crystal & space group & theory & cell volume per atom [A^3/atom] \\
\hline
monoclinic BiGa$_{6}$Ca$_{3}$Sb$_{2}$ & C2/m, monoclinic & HSE06 & 23.9 \\